Simulation summary

Hg2WTe2O8 (space group P-1); DFT (r2SCAN); ΔHf: -1.25 eV/atom
RbAc2CuTeSe3 (space group R3m); DFT (r2SCAN); ΔHf: -1.70 eV/atom
SrPdAs2 (space group Pmmm); r2SCAN+rVV10; ΔHf: -0.79 eV/atom
Ba2Ta2O7 (space group Cmcm); r2SCAN+rVV10; ΔHf: -3.35 eV/atom
Mg3MoO6 (space group R3); r2SCAN+U; ΔHf: -2.62 eV/atom
MgPt3O4 (space group C2/m); DFT (r2SCAN); ΔHf: -1.12 eV/atom
Cs4Sn7Sb12 (space group P-43n); r2SCAN+rVV10; ΔHf: -0.18 eV/atom
K2ScReO6 (space group R-3m); DFT (r2SCAN); ΔHf: -2.38 eV/atom